First-principles data

formula	system	functional	remark	net Mo growth per cycle at 100 °C [atoms/nm²]	net Mo growth per cycle at 200 °C [atoms/nm²]
thermal ALD of Mo on Mo(321) from MoO2I2, then H2	doses: 10 Pa for 2 s then 100 Pa for 10 s, with 5 s purges	a mean-field microkinetic model on r2SCAN+rVV10//rev-vdW-DF2 (worse than guessing on published processes)	this model missed its lab check; every site acts as a step edge in the model; saturation is unsure, as dense layers rebuild the surface; no growth of Mo, with solid MoO2 favoured; that may be false, as this functional puts deposition too far uphill	0.00	0.00